Calculated properties

## Mg2Ru3O8 in C2/m, neutral O vacancy
DFT-r2SCAN results
vacancy-induced change in total magnetic moment: 0.01 μB

## CaYAlO4 in I4mm, (100)-oriented surface
DFT-r2SCAN results
E_vac − E_VBM: 4.99 eV

## D022-TiGa3 in I4/mmm
DFT-r2SCAN results
G: 84 GPa
elastic modulus (E): 202 GPa

## ordered Sc0.25Al0.75N in Amm2
TASK results
calculated E_g,dir^TASK − E_g,fund^TASK: 0.36 eV

## Tl2GeF6 in Fm-3m
DFT-r2SCAN results
density ρ: 6.39 g cm⁻³
decomposition energy (negative if stable): -52 meV/atom
atomization energy per atom: 3.94 eV per atom

## α-Fe2O3 in R-3c, (01-12) surface
r2SCAN+U results
H adsorption energy at an anion site: -0.77 eV

## Mg3Rh2Cu in Cmmm
r2SCAN+rVV10 results
total magnetic moment per atom: 0.00 μ_B/atom

## TiTaCu2 in P4/nmm
DFT-r2SCAN results
ΔH_f: -0.01 eV per atom

## GdHg2Sn in Fm-3m
DFT-r2SCAN results
total magnetic moment per atom: 0.00 μ_B/atom

## CrAs in P6_3/mmc, (10-10)-oriented surface
DFT-r2SCAN results
remark: on (10−10), O next to Cr, H to As
E_ads(dissociated H2O, adjacent fragments, r2SCAN): -1.90 eV

## Zr3Nb2Ga3 in P63/mcm, (0001) surface
DFT-r2SCAN results
work function Φ: 3.61 eV

## Sc5GeTe4 in I4/m, (110) surface
DFT-PBEsol results
work function Φ: 3.40 eV